DFT results

When CH3NCH2(ads) on the mixed Ni–Si termination of NiSi(010) (unit cell edges b < a < c) is calculated with rev-vdW-DF2 (remark: this method missed its lab check on binding energies), the ΔG_ads (harmonic approximation, 200 °C, 10 Pa) is -1.04 eV, the ΔG_ads (harmonic approximation, 300 °C, 10 Pa) is -0.76 eV and the ΔG_ads (harmonic approximation, 400 °C, 10 Pa) is -0.48 eV.
When CpH* on Mo(111) is calculated with rev-vdW-DF2 (remark: this method missed its lab check on binding energies), the ΔG_ads (harmonic approximation, 200 °C, 10 Pa) is -1.00 eV, the ΔG_ads (harmonic approximation, 300 °C, 10 Pa) is -0.72 eV and the ΔG_ads (harmonic approximation, 400 °C, 10 Pa) is -0.44 eV.
We ran RPBE//rev-vdW-DF2 on Ru(EtCp)(dmpd) adsorbed on Ru(10-15) (dmpd: 2,4-dimethylpentadienyl) (remark: the same calculation in rev-vdW-DF2 missed its lab check on binding energies) and found that its ΔG_ads (harmonic approximation, 200 °C, 10 Pa) is -0.24 eV, its ΔG_ads (harmonic approximation, 300 °C, 10 Pa) is 0.04 eV and its ΔG_ads (harmonic approximation, 400 °C, 10 Pa) is 0.32 eV.
When SiI3CH3 adsorbed on Si-terminated hexagonal MoSi2(10-11) is calculated with optB88-vdW//rev-vdW-DF2 (remark: the same calculation in rev-vdW-DF2 missed its lab check on binding energies), the ΔG_ads (harmonic approximation, 200 °C, 10 Pa) is 0.53 eV, the ΔG_ads (harmonic approximation, 300 °C, 10 Pa) is 0.80 eV and the ΔG_ads (harmonic approximation, 400 °C, 10 Pa) is 1.07 eV.
We ran r2SCAN+rVV10//rev-vdW-DF2 on the Si-terminated C49-TiSi2(021) slab (cell edges a < c < b) with adsorbed TiBr4 (remark: the same calculation in rev-vdW-DF2 missed its lab check on binding energies; some starts fell apart, so it may be short-lived) and found that its ΔG_ads (harmonic approximation, 200 °C, 10 Pa) is 0.74 eV, its ΔG_ads (harmonic approximation, 300 °C, 10 Pa) is 0.99 eV and its ΔG_ads (harmonic approximation, 400 °C, 10 Pa) is 1.24 eV.
We ran rev-vdW-DF2 on CH3Cl adsorbed on Al/Sc-terminated Al3Sc(111) (remark: this method missed its lab check on binding energies) and found that its ΔG_ads (harmonic approximation, 200 °C, 10 Pa) is 0.47 eV, its ΔG_ads (harmonic approximation, 300 °C, 10 Pa) is 0.68 eV and its ΔG_ads (harmonic approximation, 400 °C, 10 Pa) is 0.89 eV.
When CH3CH2CHCH2 adsorbed on Ir(111) is calculated with optB88-vdW//rev-vdW-DF2 (remark: the same calculation in rev-vdW-DF2 missed its lab check on binding energies), the ΔG_ads (harmonic approximation, 200 °C, 10 Pa) is -0.06 eV, the ΔG_ads (harmonic approximation, 300 °C, 10 Pa) is 0.21 eV and the ΔG_ads (harmonic approximation, 400 °C, 10 Pa) is 0.48 eV.
When WOCl4 on W(110) is calculated with rev-vdW-DF2 (remark: this method missed its lab check on binding energies; some starts fell apart, so it may be short-lived), the ΔG_ads (harmonic approximation, 200 °C, 10 Pa) is -3.34 eV, the ΔG_ads (harmonic approximation, 300 °C, 10 Pa) is -3.06 eV and the ΔG_ads (harmonic approximation, 400 °C, 10 Pa) is -2.78 eV.
We ran r2SCAN+rVV10//rev-vdW-DF2 on SiH3OC(CF3)(CHC(CF3)(O))(ads) on Cu(111) (remark: the same calculation in rev-vdW-DF2 missed its lab check on binding energies) and found that its ΔG_ads (harmonic approximation, 200 °C, 10 Pa) is -0.07 eV, its ΔG_ads (harmonic approximation, 300 °C, 10 Pa) is 0.23 eV and its ΔG_ads (harmonic approximation, 400 °C, 10 Pa) is 0.52 eV.
We ran rev-vdW-DF2 on SiHCl3 on Co/Si-terminated CoSi2(110) (remark: this method missed its lab check on binding energies; some starts fell apart, so it may be short-lived) and found that its ΔG_ads (harmonic approximation, 200 °C, 10 Pa) is 0.77 eV, its ΔG_ads (harmonic approximation, 300 °C, 10 Pa) is 1.01 eV and its ΔG_ads (harmonic approximation, 400 °C, 10 Pa) is 1.25 eV.
When Cu(acac)2 adsorbed on Al-terminated θ-CuAl2(001) (acac: acetylacetonate) is calculated with r2SCAN+rVV10//rev-vdW-DF2 (remark: the same calculation in rev-vdW-DF2 missed its lab check on binding energies; a bond is so stretched that an adsorbate may be little more than its pieces), the ΔG_ads (harmonic approximation, 200 °C, 10 Pa) is -3.00 eV, the ΔG_ads (harmonic approximation, 300 °C, 10 Pa) is -2.68 eV and the ΔG_ads (harmonic approximation, 400 °C, 10 Pa) is -2.36 eV.
We ran rev-vdW-DF2 on C2H4 adsorbed on Ni(111) (remark: this method missed its lab check on binding energies) and found that its ΔG_ads (harmonic approximation, 200 °C, 10 Pa) is 0.08 eV, its ΔG_ads (harmonic approximation, 300 °C, 10 Pa) is 0.32 eV and its ΔG_ads (harmonic approximation, 400 °C, 10 Pa) is 0.57 eV.
We ran optB88-vdW//rev-vdW-DF2 on I2 on Al-terminated Al3Ta(110) (remark: the same calculation in rev-vdW-DF2 missed its lab check on binding energies; some starts fell apart, so it may be short-lived) and found that its ΔG_ads (harmonic approximation, 200 °C, 10 Pa) is -0.35 eV, its ΔG_ads (harmonic approximation, 300 °C, 10 Pa) is -0.12 eV and its ΔG_ads (harmonic approximation, 400 °C, 10 Pa) is 0.11 eV.